Simulation summary

Calculations on PtCu2Al4 (Cmmm) with PBEsol yield a heat of formation of -0.47 eV atom⁻¹. Calculations on CoNiIn2 (P4/mmm) with r2SCAN yield a heat of formation of 0.02 eV atom⁻¹.